Relaxed structures from a DFT study of Al on Si's site next to Al on Si's site in ZrSiO4 (I41/amd)

They can include metastable forms, forms that only their symmetry keeps from distorting, and reference structures, such as a clean host or a free molecule. Many lattices were held, and may come from another functional. Learned potentials proposed many of the starting structures, and made any amorphous part.

A supercell with the defect (2 Al, 120 O, 28 Si and 30 Zr atoms, charge -1, net moment 1 μB), relaxed in HSE06:
180
Lattice="-9.9342 3.3114 -8.982 3.3114 9.9342 8.982 9.9342 -3.3114 -8.982" pbc="T T T"
O 0.002 0.423 -16.785
Si 0.005 1.615 -15.683
O -1.213 1.628 -14.616
O 1.223 1.617 -14.613
Zr -3.313 1.61 -14.243
O 3.311 -0.439 -13.8
O 0 3.739 -13.134
Zr -0.006 1.638 -12.705
O -4.535 1.658 -12.301
O -2.094 1.657 -12.294
O 2.092 1.653 -12.294
O 2.093 4.96 -11.654
Zr 6.627 -1.645 -11.234
Si -3.316 1.687 -11.233
Si 3.318 1.652 -11.23
Zr 0 4.963 -11.229
O 0 0.438 -10.793
O -6.625 2.878 -10.805
O -0.003 2.868 -10.803
O -3.317 2.901 -10.157
O 3.321 2.867 -10.153
O 3.311 7.054 -10.157
O 3.319 0.439 -10.146
Si 0 1.656 -9.72
Si 6.632 1.659 -9.738
Zr -3.318 4.983 -9.744
Zr 3.322 4.962 -9.746
O 7.838 -1.654 -9.32
O 5.401 -1.636 -9.325
O 1.221 4.946 -9.334
O -5.412 4.975 -9.313
O -1.22 4.953 -9.334
O 5.411 4.965 -9.303
O 1.222 8.282 -8.664
O 5.424 1.648 -8.648
O -1.219 1.657 -8.645
O 1.222 1.655 -8.649
Si 0.001 4.955 -8.259
Si 6.619 -1.643 -8.249
Zr -3.314 1.682 -8.223
Zr 3.317 1.653 -8.239
Si -6.624 4.969 -8.23
Zr 3.304 8.27 -8.235
O 3.309 -0.435 -7.815
O 3.339 3.742 -7.836
O -3.338 3.761 -7.835
O -3.336 6.195 -7.84
O 3.335 6.179 -7.839
O 6.64 -0.425 -7.173
O -0.001 3.74 -7.182
O -6.642 6.193 -7.16
O 0 6.188 -7.222
O 6.607 3.747 -7.135
O -6.618 3.755 -7.15
O 6.606 6.187 -7.136
Si -3.333 4.98 -6.761
Si 3.331 4.962 -6.763
Zr 0.004 1.669 -6.723
Zr 6.618 1.653 -6.723
Zr -0.002 8.276 -6.716
O 4.531 1.648 -6.32
O 8.717 1.641 -6.303
O -4.531 1.663 -6.317
O -2.099 1.667 -6.317
O 2.102 1.655 -6.322
O -4.537 8.287 -6.309
O -2.116 8.286 -6.34
O 2.112 8.276 -6.333
O 4.535 8.281 -6.305
O -4.543 4.981 -5.678
O -2.107 4.968 -5.719
O 2.104 4.958 -5.72
O 4.537 4.967 -5.673
O 8.717 4.966 -5.652
Zr 0.001 5.009 -5.276
Si 9.935 1.645 -5.225
Si -3.314 1.657 -5.239
Si 3.314 1.65 -5.24
Zr -6.62 4.965 -5.229
Zr 6.618 4.97 -5.228
Si -3.31 8.288 -5.238
Si 3.309 8.277 -5.235
O -0.002 7.026 -4.937
O -0.004 9.538 -4.905
O 0.001 0.43 -4.805
O 6.616 0.439 -4.824
O 0.005 2.858 -4.834
O 6.622 2.873 -4.819
O -6.62 7.06 -4.821
O 6.626 7.065 -4.815
O 3.306 0.435 -4.161
O -3.327 2.871 -4.164
O 3.327 2.865 -4.166
O 9.935 2.869 -4.158
O -3.305 7.071 -4.167
O 3.306 7.06 -4.164
O -3.295 9.503 -4.159
O 3.293 9.488 -4.148
Zr -3.283 4.977 -3.776
Zr 3.283 4.97 -3.777
Si 0.002 1.658 -3.742
Si 6.618 1.651 -3.747
Zr 9.935 4.969 -3.74
Si -6.617 8.274 -3.739
Al 0 8.263 -3.732
Si 6.62 8.281 -3.736
O -1.275 4.951 -3.432
O 1.276 4.954 -3.431
O -5.408 4.96 -3.331
O 5.409 4.97 -3.33
O 7.844 4.974 -3.319
O -1.215 1.672 -2.665
O 1.217 1.671 -2.66
O 5.403 1.659 -2.666
O 7.838 1.661 -2.673
O -5.406 8.276 -2.662
O 5.409 8.284 -2.657
O 7.842 8.278 -2.666
O -1.25 8.267 -2.531
O 1.25 8.261 -2.529
Al 0 4.817 -2.31
Si 6.618 4.975 -2.251
Zr 3.304 1.662 -2.245
Zr -3.277 8.277 -2.218
Zr 3.28 8.269 -2.216
O -3.295 3.749 -1.824
O 3.297 3.743 -1.819
O 9.934 3.751 -1.828
O -3.313 6.186 -1.827
O 3.316 6.182 -1.823
O 9.936 6.186 -1.832
O -3.315 10.379 -1.816
O 6.618 3.758 -1.176
O 6.615 6.189 -1.169
O 0 6.206 -1.148
O -0.005 10.425 -1.145
O 0.004 3.692 -1.026
Si 3.307 4.967 -0.753
Zr 6.618 8.281 -0.754
Zr -0.001 1.655 -0.718
Si 9.933 4.97 -0.748
Zr 0.001 8.384 -0.73
Si -3.314 11.597 -0.743
O 2.093 1.642 -0.32
O -2.089 8.282 -0.266
O 2.094 8.283 -0.264
O 4.531 8.279 -0.313
O -2.065 5.013 0.306
O 2.072 5.01 0.312
O 4.514 4.962 0.337
O 8.706 4.974 0.314
O -4.529 11.595 0.337
O -2.097 11.597 0.336
Zr 6.626 4.976 0.745
Zr 0.002 4.909 0.801
Si -3.323 8.278 0.774
Si 3.327 8.283 0.777
O 0.006 2.851 1.242
O 0.001 7.056 1.177
O 6.617 7.068 1.164
O 0 9.516 1.194
O 9.925 7.07 1.788
O 3.33 7.062 1.85
O 3.332 9.501 1.852
Si 0 8.272 2.249
Si 6.619 8.282 2.245
Zr 3.32 4.972 2.256
Zr -3.318 11.593 2.254
O 1.221 4.953 2.682
O 1.218 8.277 3.329
O 5.407 8.276 3.328
O 7.835 8.291 3.318
Zr 3.314 8.28 3.753
O 3.312 6.18 4.166
O 0.005 10.372 4.817
Zr 6.627 8.276 5.242
O 2.095 8.274 5.66
O 4.53 8.274 5.66
Si 3.313 8.275 6.738
O 3.315 9.488 7.814
